Computed values

Within PBE, AlTaO4 (No. 1) is found to have a total-energy difference E − E(ordered Cmc21) of -134.7 meV per atom.